First-principles data

tetragonal Co9Si4Sm (I4/mcm); r2SCAN; shear modulus 77 GPa; Young's modulus 205 GPa
tetragonal Ga2MnTi (P4/mmm); r2SCAN; bulk modulus 105 GPa